Simulation summary

orthorhombic FeP4 (iron tetraphosphide) (C2221, no. 20), (010) surface, film thickness 10.1 Å / HISS (remark: doubtful: it includes the strain energy of another functional's geometry) / surface energy 1.84 J/m^2